Ti(NH₃)F₂* → TiF₂* + NH₃* on N/Ti-terminated TiN(100)
functional: rev-vdW-DF2
r(Ti···N) of the scissile bond in the transition structure: 2.61 angstrom
TS imaginary mode frequency with a frozen slab (absolute value): 168 cm^-1
net Bader charge on the adsorbate in the activated complex: -0.04 e
zero-point energy correction to the forward activation energy: -0.03 eV